Computed values

MnNiTiO4 (space group Imma)
functional: PBEsol
remark: not the ground state
V/N: 11 Å^3/atom

orthorhombic GaAl$_{4}$Sb$_{5}$ (space group Imm2)
functional: PET-MAD-S 1.6 (machine-learned potential)
V/N: 29 Å^3/atom